| compound | space group | functional | density of states at the Fermi level [per eV per atom] |
|---|---|---|---|
| PdNi3Y2P4 | P-4m2, No. 115 | r²SCAN | 0.32 |
| Fe5Co6Ga | Immm | r²SCAN | 0.18 |
| NbTh2B6C3 | P6/mmm, No. 191 | r²SCAN | 0.23 |
| TiVMo3 | Cmcm | r²SCAN | 0.90 |
| Rh9Mo2V | P4/mmm, No. 123 | r²SCAN | 0.68 |
| AlMo3B4 | Pmmm, No. 47 | r²SCAN | 0.33 |
| RuNiSrAs2 | I-4m2, No. 119 | r²SCAN | 0.64 |
| CuLaCa2Sr | P4/mmm, No. 123 | r²SCAN | 1.15 |
| ordered TaGa1.5Al1.5 | P-4m2, No. 115 | r²SCAN | 0.13 |
| Y5PdZn4 | P4/mmm | r²SCAN | 0.77 |
| Zn9Cu2Sr3 | Immm, No. 71 | r²SCAN | 0.46 |
| AlAu3Ti2 | P2/m, No. 10 | r²SCAN | 0.46 |